* Ta₂O₅ (Pbam, orthorhombic), neutral O monovacancy (VO) (site 1 of 3), 28-atom simulation cell, O-rich chemical potentials: PBEsol formation energy 6.07 eV